Simulation summary

When the transition state of the gas-phase protolysis RhF6 + HN(CH3)2 → Rh(N(CH3)2)F5 + HF (quartet path) is calculated with ωB97X-D3(BJ), the d(Rh–F) of the breaking bond is 2.74 Å, the Rh-F Mayer bond order (breaking bond) is 0.16, the d(H–N) of the breaking bond is 1.58 Å, the H-N Mayer bond order (breaking bond) is 0.12, the length of the forming Rh–N bond is 2.76 Å and the forming-bond Rh-N Mayer BO is 0.19. We ran ωB97X-D3(BJ) on the protolysis transition state (RhF6 + CH3CH(CH3)OH → Rh(CH3CH(CH3)O)F5 + HF, gas phase) (quartet (S = 3/2) route) and found that its d(Rh–F) of the breaking bond is 2.34 Å, its Rh-F Mayer bond order (breaking bond) is 0.30, its d(H–O) of the breaking bond is 3.46 Å, its H-O Mayer bond order (breaking bond) is 0.00, its length of the forming Rh–O bond is 2.93 Å and its forming-bond Rh-O Mayer BO is 0.11.